Q: What does DD-RSH-CAM with spin-orbit coupling give for AgGaTe2 (silver gallium telluride) (I-42d, No. 122)?
A: The calculated energy gap is 1.25 eV.
As measured, AgGaTe2 (I-42d) has a band gap of 1.32 eV (chalcopyrite, direct).